First-principles data

GaAl5P3As3 in P3m1 was studied in r²SCAN+SOC, where its electron effective mass m* equals 0.35 m_0.

K2Tl3InI6 in C2 was studied in r²SCAN+SOC (remark: doubtful), where its electron effective mass m* equals 0.56 m_0.

Within DFT (LDA), LiAgAlGaS4 in I-4 is found to have an electron effective mass m* of 0.27 m_0.

ScAlN2 in R3m (at 16 GPa) was studied in DFT (PBEsol) (remark: doubtful), where its electron effective mass m* equals 1.51 m_0.

SrMgPCl in P3m1 was studied in mTASK, where its electron effective mass m* equals 0.55 m_0.

Within DFT (PBEsol), CaAlSbO in P63mc (remark: doubtful: two programs disagree under PBEsol) is found to have an electron effective mass m* of 0.36 m_0.

TlMgScCl6 in P312 was studied in DFT (r2SCAN) (remark: doubtful), where its electron effective mass m* equals 2.54 m_0.

BiSb3Se4Te2 in R3m was studied in rVV10 (remark: doubtful: the gap is so narrow that the bands may be inverted), where its electron effective mass m* equals 0.10 m_0.

Within optB86b-vdW, Be2Mg2SeTe3 in R3m is found to have an electron effective mass m* of 0.38 m_0.

Within WC, Mg4HfGe3O12 in P-1 is found to have an electron effective mass m* of 0.42 m_0.

NaMg4PAs2 in P4/mmm was studied in DFT (r2SCAN), where its electron effective mass m* equals 0.40 m_0.

Within HSE06+D3(BJ), YGeTe3 in P-31m is found to have an electron effective mass m* of 0.39 m_0.